DFT results

crystal; space group; case; method; remark; result
NaLiCuPS4; I-4; -0.8% biaxial strain in the (001) plane; DFT (r2SCAN); -; low-frequency dielectric constant 8.0
monoclinic KLu2NbO6; C2/m, monoclinic; -; DD-RSH-CAM; -; theoretical energy band gap 6.75 eV
trigonal SnPbSi2Te6; P312, trigonal; -; HSEsol; doubtful: it includes the strain energy of another functional's geometry; ΔH_mix relative to SnSiTe3 (P-31m) and PbSiTe3 (P-31m) -23.52 meV/atom
triclinic Au2HgCl3I; P1, triclinic; -; DFT (r2SCAN); -; "lowest zone-center optical phonon frequency (negative if imaginary) 25.54 cm^-1; mean clamped-ion dielectric constant 4.640; static refractive index n(0) averaged over directions 2.154"